Simulation summary

Al at the Σ9 (114)[1-10] symmetric tilt grain boundary in bcc W (substituting for W, 1.17 solute atoms per nm²) was studied in DFT (r2SCAN), where its shortest Al-W distance equals 2.60 Å, its Bader charge of the Al solute equals 1.60 e and its expansion normal to the boundary, relative to the clean one equals -0.05 Å.